Formula & Case & Theory & Remark & Result \\
\hline
non-crystalline In-Ga oxide of metal composition In:Ga = 1:1 & Ga atom (bonded to 5 O at 1.87 to 2.16 Å), no defects, quench #8 & HSE06 on r2SCAN geometries & such values missed their lab check; a learned potential made the glass & quadrupole coupling C_Q of ⁷¹Ga -17.8 MHz \\
amorphous In-Ga-Zn oxide (In:Ga:Zn = 1:4:1) & Ga atom (bonded to 4 O at 1.82 to 1.86 Å) (the 3rd highest in coupling of 3 such), defect-free, quenched sample 5 & DFT-r2SCAN & such values missed their lab check; a learned potential made the glass & quadrupole coupling C_Q of ⁷¹Ga 11.1 MHz; field-gradient asymmetry η 0.69 \\
amorphous form of Ga$_{2}$O$_{3}$ & Ga atom (bonded to 4 O; 3.84 Å from the defect) at an O vacancy holding one H (charge -1; as H on metal; the missing O was bonded to 3 Ga; nearest metals Ga at 1.7 Å, Ga at 1.9 Å, Ga at 2.1 Å, Ga at 3.1 Å and Ga at 3.3 Å) & HSE06 on r2SCAN geometries & such values missed their lab check; a learned potential made the glass; metals trap two of the electrons; includes a lasting rearrangement of the glass & quadrupole coupling C_Q of ⁷¹Ga 23.5 MHz \\
non-crystalline In-Ga oxide of metal composition In:Ga = 1:5 & Ga atom (bonded to 5 O; 2.82 Å from the defect) at interstitial H (charge +1; as a hydroxyl; nearest metals Ga at 2.3 Å, Ga at 2.6 Å, Ga at 2.8 Å, Ga at 2.8 Å and Ga at 2.8 Å) & DFT-r2SCAN & such values missed their lab check; a learned potential made the glass & quadrupole coupling C_Q of ⁷¹Ga 14.9 MHz; field-gradient asymmetry η 0.68 \\
amorphous In-Ga-Zn oxide (In:Ga:Zn = 3:2:1) & Ga atom (neighbours O at 1.87, 1.87 and 1.95 Å; H at 1.61 and 2.00 Å; nearest metal Zn at 3.17 Å; 1.61 Å from the defect) at an O vacancy holding two H (charge 0; as two H on metals; the missing O was bonded to 1 In, 1 Ga and 1 Zn; nearest metals Ga at 1.8 Å, Zn at 1.9 Å, In at 2.2 Å, Ga at 3.2 Å and Ga at 3.5 Å) & DFT-r2SCAN & such values missed their lab check; a learned potential made the glass & quadrupole coupling C_Q of ⁷¹Ga -17.5 MHz; field-gradient asymmetry η 0.30 \\
non-crystalline Ga-Zn oxide of metal composition Ga:Zn = 1:2 & Ga atom (bonded to 4 O; 3.97 Å from the defect) at an O vacancy holding one H (charge -1; as H on metal; the missing O was bonded to 4 Zn; nearest metals Zn at 1.8 Å, Zn at 1.8 Å, Zn at 2.0 Å, Zn at 2.2 Å and Ga at 3.1 Å) & HSE06 on r2SCAN geometries & such values missed their lab check; a learned potential made the glass; it may ionize in a larger cell; metals trap two of the electrons, and in HSE06 such forms are almost never as stable as charge +1 & quadrupole coupling C_Q of ⁷¹Ga 13.5 MHz \\
amorphous Ga-Zn oxide (Ga:Zn = 5:1) & Ga atom (bonded to 5 O; to 4 O without the defect; 3.47 Å from the defect) at an O vacancy (charge +2; the missing O was bonded to 3 Ga and 1 Zn; nearest metals Ga at 1.9 Å, Ga at 2.3 Å, Zn at 2.5 Å, Ga at 2.8 Å and Ga at 3.0 Å) & DFT-r2SCAN & such values missed their lab check; a learned potential made the glass; includes a lasting rearrangement of the glass & quadrupole coupling C_Q of ⁷¹Ga -8.6 MHz; field-gradient asymmetry η 0.30 \\
amorphous mixed oxide of indium, gallium and zinc in the atomic proportions 1:1:2 & Ga atom (bonded to 4 O; 3.43 Å from the defect) at an O vacancy holding two H (charge 0; as two H on metals; the missing O was bonded to 1 Ga and 2 Zn; nearest metals Ga at 1.9 Å, Zn at 1.9 Å, Zn at 2.1 Å, Zn at 3.1 Å and Ga at 3.3 Å) & HSE06 on r2SCAN geometries & such values missed their lab check; a learned potential made the glass; the sign means little, as η is near 1 & quadrupole coupling C_Q of ⁷¹Ga -18.5 MHz \\